Simulation summary

monoclinic hafnium dioxide [P21/c, #14], N_O–S_O pair by r2SCAN meta-GGA (remark: a level of N_O–S_O may be missing) => metastable E(+1/+2) - E_VBM 1.03 eV, metastable E(0/+1) - E_VBM 2.81 eV, metastable E(-1/0) - E_VBM 1.41 eV